Simulation summary

At the r2SCAN+rVV10 with HSE06 band edges level, MoTeS on MoSe2 shows a CBM of MoTeS relative to MoSe2 of -0.873 eV.
At the r2SCAN+rVV10 with HSE06 band edges level, the MoS2/MgPSe3 vdW heterojunction shows a CBM of MoS2 relative to MgPSe3 of -0.599 eV.
According to r2SCAN+rVV10 with HSE06 band edges, the PtSSe/MoTe2 vdW heterojunction has a CBM of PtSSe relative to MoTe2 of -0.123 eV.
At the r2SCAN+rVV10 with HSE06 band edges level, MoSeTe on GaS shows a CBM of MoSeTe relative to GaS of 0.119 eV.
According to r2SCAN+rVV10 with HSE06 band edges, the Mo0.75W0.25Te2/ZrSeS vdW heterojunction (remark: unreliable, as it has next to no gap) has a CBM of Mo0.75W0.25Te2 relative to ZrSeS of 1.069 eV.
At the r2SCAN+rVV10 with HSE06 band edges level, the WSi2N4/BiI3 vdW heterojunction shows a CBM of WSi2N4 relative to BiI3 of 1.690 eV.
According to r2SCAN+rVV10 with HSE06 band edges, PtTeS on WTeS has a CBM of PtTeS relative to WTeS of -0.768 eV.
At the r2SCAN+rVV10 with HSE06 band edges level, ZrSe2 on In2Se3-oct shows a CBM of ZrSe2 relative to In2Se3-oct of 0.438 eV.